First-principles data

r2SCAN+rVV10 gives IrSb2O5 (Pc) (remark: the magnetic order is undecided) a net magnetization of 0.01 Bohr magnetons per atom.
r²SCAN gives Y4Fe3CoB4 (Pmm2) (remark: the magnetic order is undecided) a net magnetization of 0.04 Bohr magnetons per atom.
HSE06+D3 predicts that IrV2O7 (Pa-3) has a net magnetization of 0.10 Bohr magnetons per atom.
r²SCAN gives Li2Sc4HfV2N8 (Pc) a net magnetization of 0.08 Bohr magnetons per atom.
r²SCAN predicts that Ba2PdO3 (Immm) has a net magnetization of 0.00 Bohr magnetons per atom.
r²SCAN predicts that Pt3AgO (P-3) (remark: the magnetic order is undecided) has a net magnetization of 0.07 Bohr magnetons per atom.
r²SCAN gives Ti3GaN (Pm-3m) a net magnetization of 0.00 Bohr magnetons per atom.
r2SCAN+rVV10 gives NiCoMnMo4B7N7SeS7Cl6 (P3) (remark: the magnetic order is undecided) a net magnetization of 0.00 Bohr magnetons per atom.
r²SCAN predicts that BaCuZnF7 (P2_1/c) has a net magnetization of 0.00 Bohr magnetons per atom.
r²SCAN predicts that CsAg2F6 (I422) has a net magnetization of 0.00 Bohr magnetons per atom.
r2SCAN+rVV10 gives theta-aluminum oxide a net magnetization of 0.00 Bohr magnetons per atom.
r2SCAN+U+rVV10 gives YCoTiI7 (C2) a net magnetization of 0.00 Bohr magnetons per atom.
r2SCAN+rVV10 gives Bi2InTe3 (I4/mmm) a net magnetization of 0.00 Bohr magnetons per atom.
r2SCAN+rVV10 gives PdAs2S4 (Pca2_1) a net magnetization of 0.00 Bohr magnetons per atom.
r²SCAN predicts that Co9Si (Imma) has a net magnetization of 1.64 Bohr magnetons per atom.
r²SCAN gives Ta4Fe3Co3Si2 (P-6m2) a net magnetization of 0.46 Bohr magnetons per atom.